Computed values

At the r²SCAN on HSE06 geometries level, the V_Ga–S_As pair in ZB GaAs (charge 0, spin 1, about Cs symmetry, nucleus: As with 4 Ga at 2.45 to 2.47 Å, 4.07 Å from the atom with the most spin, mean of 2 alike) (remark: the ground state is unsure; the isotropic part lacks core polarization; in a test radical the isotropic part was over 25% off the all-electron value) shows an A_iso(⁷⁵As) of 9.65 MHz and a ⁷⁵As anisotropic HFCC (A∥ − A_iso)/2 of 8.27 MHz.